DFT results

The reaction HfCp(NMe2)3 → Hf(C5H5)(NMe2)2* + NMe2* (HfCp(NMe2)3 = (cyclopentadienyl)tris(dimethylamido)hafnium) at a full inhibitor layer of butanal (bound by butanal → C4H7O* + ½ H2; 3.8 per nm²) on clean Ru(0001) (surface cell area 1.57 nm²) was studied in rev-vdW-DF2//r2SCAN+rVV10 (remark: not checked against measurements), where its reaction energy (from the separated reactants to the adsorbed products) equals 1.26 eV.
C2H4 adsorbed on Co(0001) was studied in detailed balance with unit sticking on r2SCAN+rVV10//rev-vdW-DF2 (remark: the same calculation in rev-vdW-DF2 missed its lab check on binding energies), where its log10 of the desorption rate constant in s⁻¹ (200 °C) equals 2.7, its log10 of the desorption rate constant in s⁻¹ (300 °C) equals 5.1 and its log10 of the desorption rate constant in s⁻¹ (400 °C) equals 6.7.
Within r2SCAN+rVV10, CF₃ adsorbate on a clean NiAl(110) substrate (associative (non-dissociative) adsorption at 1.08 nm⁻²) (remark: this method missed its lab check; at best metastable, as a reacted form is lower in r2SCAN+rVV10) is found to have an adsorption energy (negative if bound) of -1.49 eV.
Within DFT (r2SCAN), an O atom (neighbours Ga at 1.92 Å (which has 4 O), Zn at 1.97 Å (4 O), In at 2.13 Å (5 O), Zn at 2.25 Å (5 O); 2.48 Å from the defect) at an O vacancy (charge 0; the missing O was bonded to 3 In and 1 Ga; nearest metals Ga at 1.8 Å, In at 2.0 Å, In at 2.3 Å, In at 2.6 Å and Ga at 3.6 Å) in amorphous-phase InGaZnO₄ (remark: such values missed their lab check; a learned potential made the glass; it may ionize in a larger cell) is found to have a quadrupole coupling C_Q of ¹⁷O of 2.17 MHz and a field-gradient asymmetry η of 0.50.
the gas-phase ion-pair formation e⁻ + GaBr3(PMe3) → GaBr3⁻ + PMe3⁺ + e⁻ was studied in r2SCAN-D4//ωB97X-D3(BJ) (remark: not checked against measurements), where its thermochemical threshold energy at 0 K equals 6.97 eV.
Within DFT-PBEsol, the band of the twist of SiH2 bonded to two Si (2 modes per cell) at the reacting site before the step H* + H* → H2(g) (with one atom from each of two neighbouring top atoms that aren't dimerised (SiH-H and SiH-H); each site atom also has an outer H) on Si(001)(2×1)-H (2.4 nm² surface cell) is found to have a harmonic wavenumber (intensity-weighted mean) of 577 cm-1.
An interstitial Mg atom (Mgᵢ) in h-BN (at the chemical-potential limit giving the lowest formation energy, Δμ(Mg) = 0 eV (elemental reference)) was studied in r2SCAN+rVV10 with HSE06 band edges (remark: a lower state may be missing; not checked against measurements), where its formation energy with Fermi level at valence band top (charge +1) equals 0.99 eV.
Within DD-r2SCAN, Ti replacing Ga (Ti_Ga) in wurtzite GaN (P6₃mc) (spin state with total moment 0 μB for defect charge +1 and 1 μB for defect charge 0) (remark: such barriers missed their lab check, and real ones can be far lower) is found to have a classical capture barrier from the configuration-coordinate curves (electron capture at charge +1) of 0.01 eV, a Marcus capture barrier (electron capture at charge +1) of 0.01 eV, a classical capture barrier from the configuration-coordinate curves (hole capture at charge 0) of 2.18 eV and a Marcus capture barrier (hole capture at charge 0) of 2.00 eV.
Within hybrid DFT (HSE06), an O vacancy in a stack of amorphous SiO2 between Pt(111) electrodes (10.5 Å from the electrode's outer plane at interface 2, in the amorphous SiO2, at a site bonded to 2 Si, 9.9×10¹³ per cm²) (remark: one site in one model; run without spin; not checked against measurements) is found to have a formation energy at the electrode's Fermi level (against O2 molecules) of 5.70 eV, a scavenging energy to move this site's O into the electrode (negative if favourable) (between the electrode's inner atoms) of 6.37 eV and an energy to move this site's O to the nearer interface (negative if favourable) of 4.57 eV.
Ga replacing In (Ga_In) in zinc-blende InP (F-43m) (neutral charge state) was studied in DFT (r2SCAN), where its on-site force constant of Ga (in any direction) equals 8.7 eV/Å².
Within ωB97M-V//r2SCAN+rVV10, the reaction OH* + MeSH → SMe* + H2O (MeSH = methanethiol) on amorphous SiO2 with 4.1 OH per nm² (1.45 nm² cell) (remark: not checked against measurements; one patch of a glass that a learned potential made; the reference surface relaxed to a lower form; the slab has a lower form) is found to have a reaction energy (from the separated reactants to the adsorbed products) of 0.35 eV, a reaction energy (from the separated reactants to the separated products) of 0.76 eV and a desorption energy of the gaseous product of 0.41 eV.
C replacing O (C_O) in monoclinic ZrO₂ (charge +1, spin 1/2, on the O site with 3 Zr at a mean 2.09 Å, about C1 symmetry, nucleus: Zr with 7 O at 2.04 to 2.31 Å, 3.22 Å from the atom with the most spin) was studied in PBEsol on HSE06 geometries (remark: this charge is never the stable one), where its quadrupole coupling eQVzz/h of ⁹¹Zr equals -39.8 MHz and its net spin on the atom (in its Voronoi cell) equals 0.013 electrons.
Within scalar-relativistic r2SCAN, an isolated neutral Ar–Tl atom pair (most stable electronic state found within the spin-unrestricted approach) is found to have a net number of unpaired spins (2.2 Å apart) of 1, a net number of unpaired spins (2.4 Å apart) of 1, a net number of unpaired spins (2.6 Å apart) of 1, a net number of unpaired spins (2.8 Å apart) of 1, a net number of unpaired spins (3 Å apart) of 1 and a net number of unpaired spins (3.25 Å apart) of 1.
Within DFT (r2SCAN), a-In-Ga-Zn-O (In:Ga:Zn = 2:1:1) containing an H_i defect (171-atom supercell, sample 7) (remark: a learned potential made the glass; not checked against measurements; the RPA puts such levels lower in energy) is found to have a transition level below conduction band (+1/-1, between each charge's most stable site, counting only the hydride at -1) of -1.01 eV and a transition level below conduction band (+1/-1, between each charge's most stable site) of -0.63 eV.
Within ωB97X-D3(BJ), gaseous BMe(OH2) (name: aqua(methyl)boron) is found to have a B-C distance of 1.529 Å, a B-O distance of 3.257 Å and a C-B-O angle of 171 degrees.
A Br atom (bonded to 2 Ru of the surface) of reacted SiBr4 (split into BrSi (on Ru), 2 × Br (on Al and Ru) and Br (on Ru)) on bare RuAl(110) (coverage 1.00 per nm²) was studied in RPBE ΔSCF on r2SCAN+rVV10 geometries (remark: its lab check passed, but had no case like this; other products may be lower), where its core-level Br 3d5/2 binding energy (from the Fermi level, calibrated to one measured line) equals 69.01 eV.